{"compound": "capture of a free electron by vapor-phase Ni(C2H4)(CO)3 with dissociation to Ni(CO)3⁻ + C2H4", "method": "r²SCAN-D4//ωB97X-D3(BJ)", "remark": "not checked against measurements", "thermochemical threshold Eth(0 K) [eV]": -0.59}
{"compound": "gas-phase electron-impact dissociative ionization IrF(CO) + e⁻ → CO⁺ + IrF + 2e⁻", "method": "r²SCAN-D4//ωB97X-D3(BJ)", "remark": "not checked against measurements; includes a large, rough spin-orbit shift", "thermochemical threshold Eth(0 K) [eV]": 16.99}
{"compound": "dissociative (e,2e) reaction of gas-phase AlCl2(SH) leading to neutral AlCl(SH) and the Cl⁺ ion", "method": "ωB97M-V//ωB97X-D3(BJ)", "remark": "not checked against measurements", "thermochemical threshold Eth(0 K) [eV]": 18.03}
{"compound": "gas-phase dissociative ionization e⁻ + Ta(NtBu)F → TaF⁺ + NtBu + 2 e⁻", "method": "ωB97M-V//ωB97X-D3(BJ)", "remark": "not checked against measurements; spin-contaminated", "thermochemical threshold Eth(0 K) [eV]": 13.49}
{"compound": "the gas-phase dissociative electron attachment e⁻ + ZnMe(OCH2CF3) → ZnMe⁻ + OCH2CF3", "method": "PBE0-D3(BJ)//ωB97X-D3(BJ)", "remark": "not checked against measurements", "thermochemical threshold Eth(0 K) [eV]": 3.03}
{"compound": "the gas-phase ion-pair formation e⁻ + ZnEtI → ZnI⁻ + C2H5⁺ + e⁻", "method": "CCSD(T)//ωB97X-D3(BJ)", "remark": "not checked against measurements", "thermochemical threshold Eth(0 K) [eV]": 8.71}
{"compound": "gas-phase dissociative ionization e⁻ + InMe2Cl → InMe2 + Cl⁺ + 2 e⁻", "method": "CCSD(T)//ωB97X-D3(BJ)", "remark": "not checked against measurements", "thermochemical threshold Eth(0 K) [eV]": 17.22}
{"compound": "gas-phase ion-pair formation e⁻ + Rh(EtCp)(CO) → Rh(CO)⁺ + EtCp⁻ + e⁻", "method": "PBE0-D3(BJ)//ωB97X-D3(BJ)", "remark": "not checked against measurements; a ground state's spin is unsure", "thermochemical threshold Eth(0 K) [eV]": 9.11}
{"compound": "gas-phase ion-pair formation e⁻ + Sn(vinyl)2 → Sn(vinyl)⁺ + C2H3⁻ + e⁻", "method": "PBE0-D3(BJ)//ωB97X-D3(BJ)", "remark": "not checked against measurements", "thermochemical threshold Eth(0 K) [eV]": 8.94}
{"compound": "dissociative ionization of gas-phase NbOBr3 by electron impact to give NbBr3⁺ + O + 2e⁻", "method": "ωB97M-V//ωB97X-D3(BJ)", "remark": "not checked against measurements", "thermochemical threshold Eth(0 K) [eV]": 15.18}
{"compound": "the gas-phase ion-pair formation e⁻ + ZrH2Cl → ZrH2⁺ + Cl⁻ + e⁻", "method": "r²SCAN-D4//ωB97X-D3(BJ)", "remark": "not checked against measurements; a structure keeps a stray imaginary mode", "thermochemical threshold Eth(0 K) [eV]": 8.88}
{"compound": "gas-phase ion-pair formation e⁻ + EtCHO → C2H5⁺ + HCO⁻ + e⁻", "system": "parent molecule: propanal", "method": "r²SCAN-D4//ωB97X-D3(BJ)", "remark": "not checked against measurements", "thermochemical threshold Eth(0 K) [eV]": 11.33}